Simulation summary

When a surface Mo atom (bonded to H, O and 10 Mo; 1.1 Å below the adsorbate-free surface's top heavy atom) beside intact adsorbed GeH4 on Mo(110)-(2×1)-O (θ = 1/2, 3-fold hollow sites) (surface coverage 0.89 nm⁻²) is calculated with r²SCAN ΔSCF on r²SCAN+rVV10 geometries (remark: its lab check passed, but had no case like this; at best metastable, as a reacted form is lower), the Mo 3d5/2 core-level binding energy relative to EF (calibrated against one experimental peak) is 228.05 eV, the ΔBE(Mo 3d5/2) vs. the substrate peak is 0.15 eV, the initial-state Mo 3d5/2 chemical shift referenced to the substrate signal is 0.29 eV and the Mo 3d5/2 final-state shift vs. the substrate line is -0.14 eV.